{"compound": "ordered Cd0.5Zn0.5Se", "space_group": "P3m1, no. 156", "method": "optB88-vdW", "lowest optical phonon frequency at Γ (imaginary shown as negative) [cm-1]": 37.27}